Simulation summary

La3ThN4 (Cmmm) was studied in r²SCAN, where its g(EF) equals 0.20 per eV per atom.

KNa2AlH6 (R3) was studied in r²SCAN, where its ab-plane hole mass equals 4.1 m0 and its effective hole mass along the crystallographic c axis equals 2.0 m0.

BaSnF4 (Cmcm) was studied in r²SCAN, where its CBM effective mass equals 1.50 m0.

YMg6Ag2 (P4/mmm) was studied in r²SCAN, where its g(EF) equals 0.44 per eV per atom.